clean TiN(100), inhibitor layer of pyrrole (bound by pyrrole → C4H4N* + ½ H2), in-plane cell area 1.78 nm² by rev-vdW-DF2//r²SCAN+rVV10 (remark: r2SCAN+rVV10 missed its lab check on layers' densities and losses) => reaction energy per added molecule (from 0 to 0.6 per nm²) -1.03 eV, reaction energy per added molecule (from 0.6 to 1.1 per nm²) -1.07 eV, reaction energy per added molecule (from 1.1 to 1.7 per nm²) -0.99 eV, reaction energy per added molecule (from 1.7 to 2.2 per nm²) -1.04 eV, reaction energy per added molecule (from 2.2 to 3.4 per nm²) -0.89 eV, reaction energy per added molecule (from 3.4 to 3.9 per nm²) -0.49 eV